Calculated properties

subsurface interstitial F under the Al-terminated γ-TiAl(110) surface, indices of the four-atom cell, 1.5 F atoms/nm², most stable site up to 2.15 Å deep | rev-vdW-DF2 | vibrational wavenumber of F in the frozen host (lowest of its three modes): 321 1/cm | F vibrational frequency (second highest of three modes, frozen lattice): 340 1/cm | largest of the three fluorine vibration frequencies in the rigid-lattice approximation: 371 1/cm
additional F atom in a-Ta4N5, in one cell, at the highest saddle of the easiest endless path, with nearby atoms Ta 2.18, Ta 2.21, N 2.29, N 2.42, N 2.43 Å away | r²SCAN (remark: a learned potential made the glass; no mode is imaginary here, as the unstable one also moves the host) | vibrational frequency ν_min of F (lowest of 3 modes, fixed host): 288 1/cm | second-highest of the three vibrational frequencies of F in the frozen host: 335 1/cm | highest of the three local vibrational mode (LVM) frequencies of F in the frozen host: 373 1/cm
additional F atom in a-Mo2C, one structural model, energetically preferred site, distances to Mo: 2.22, 2.23, 2.23, 2.26 Å | r²SCAN (remark: a most stable site has a host atom moved to another place, and a lower one may have been missed; a learned potential made the glass) | vibrational frequency ν_min of F (lowest of 3 modes, fixed host): 269 1/cm | second-highest of the three vibrational frequencies of F in the frozen host: 294 1/cm | highest of the three local vibrational mode (LVM) frequencies of F in the frozen host: 298 1/cm
transition state for F diffusion into Si-terminated Mo3Si(110), between the most favorable on-surface site and the most favorable site in the first 2.15 Å below the surface, 1.5 F atoms/nm² | rev-vdW-DF2 (remark: the saddle leads to a state with a displaced host atom) | lower frequency of the two F modes orthogonal to the reaction coordinate in a rigid host: 200 1/cm | ν⊥(F) (higher of two modes perpendicular to the path, fixed host): 279 1/cm
additional F atom in a-MoN, in one cell, at the highest saddle of the easiest endless path, with nearby atoms Mo 2.06, Mo 2.07, Mo 2.14, N 2.21, N 2.23, N 2.33, Mo 2.51 Å away | r²SCAN (remark: a learned potential made the glass; no mode is imaginary here, as the unstable one also moves the host) | vibrational frequency ν_min of F (lowest of 3 modes, fixed host): 242 1/cm | second-highest of the three vibrational frequencies of F in the frozen host: 460 1/cm | highest of the three local vibrational mode (LVM) frequencies of F in the frozen host: 597 1/cm